DFT results

| Formula | Space group | Case | Functional | Remark | Result |
|---|---|---|---|---|---|
| triclinic BiNbO$_{4}$ | - | substitutional Sb impurity at the Bi site (6-fold site), 1/4 substitution | r2SCAN+rVV10 | doubtful: it includes the strain energy of another functional's geometry | energy of substitution 0.24 eV |
| In$_{3}$Ga$_{2}$As$_{2}$Sb$_{3}$ | R3m | - | PBE0-1/3+SOC | - | calculated max. energy gap near E$_{F}$ 0.916 eV; calculated occupied-unoccupied gap 0.916 eV |